First-principles data

Ag3BiMg2O6 (C2/m, monoclinic) | optB86b-vdW | calculated minimum direct energy gap: 0.275 eV
MoSi2Ti3 (P-3m1, trigonal) | PET-OMat-S (machine-learned potential) | elastic constant C44: 47.99 GPa | polycrystalline Poisson's ratio ν (Hill average): 0.330 | longitudinal sound velocity vl (polycrystalline): 6.628 km/s | shear sound speed (polycrystalline): 3.338 km/s | Debye temperature ΘD from the average sound velocity: 453.2 K
GaTaV (Imma, orthorhombic), biaxially strained by +0.5% in the (100) plane | r2SCAN (remark: without LO-TO splitting) | highest Γ-point phonon frequency: 400 cm^-1
As5BGa4 (I-4, tetragonal) | GLLB-SC | calculated band gap: 1.6 eV
CGe5SiSn (Pm, monoclinic) | optB88-vdW | calculated band gap: 0.0 eV
BrCsF2 (R-3m, rhombohedral) | HSE06 | average volume per atom: 32 Å^3/atom
SbTiZr2 (P4/mmm, tetragonal) | SevenNet-l3i5 (machine-learned potential) | Voigt–Reuss–Hill shear modulus: 20.46 GPa | VRH-averaged elastic modulus E: 57.80 GPa | elastic constant C11: 127.6 GPa | elastic constant C12: 97.01 GPa | elastic constant C13: 105.8 GPa | elastic constant C33: 124.0 GPa
Cd2Al2Se5 (P-3m1) | PBEsol+D3(BJ) | formation enthalpy: -0.6 eV/atom